Calculated properties

* ordered Sc0.5In0.5N [R-3m], -1.6% (0001) biaxial strain: PET-OMat-S (machine-learned potential) energy relative to the unstrained cell 7.966 meV/atom, mean in-plane stress, positive in tension -6.643 GPa
* zinc-blende Si0.5Ge0.5, +0.8% (001) biaxial strain: PBEsol energy relative to the unstrained cell 1.194 meV/atom, mean in-plane stress, positive in tension 1.177 GPa
* Pb4SnSe5 [I4/mmm], +1% (001) biaxial strain: RPBE energy relative to the unstrained cell 2.120 meV/atom, mean in-plane stress, positive in tension 1.053 GPa
* alpha-quartz SiO2, +3% (11-20) biaxial strain: LDA energy relative to the unstrained cell 6.778 meV/atom, mean in-plane stress, positive in tension 2.997 GPa
* Si2N2O [Cmc21], +2% biaxial strain in the (001) plane: PBEsol energy relative to the unstrained cell 10.12 meV/atom, mean in-plane stress, positive in tension 7.041 GPa
* Pb5CdTe6 [C2/m], +3% uniaxial strain along [010]: GFN1-xTB (tight binding) energy relative to the unstrained cell 3.917 meV/atom, uniaxial stress, positive in tension 1.464 GPa
* ordered Ge0.5Si0.5O2 [Cmmm], +3% (001) biaxial strain: rigid-ion Morse (force field) energy relative to the unstrained cell 20.48 meV/atom, mean in-plane stress, positive in tension 11.33 GPa
* PdAuSn8 [C222], -2.25% biaxial strain in the (001) plane: r²SCAN (remark: doubtful) energy relative to the unstrained cell 10.16 meV/atom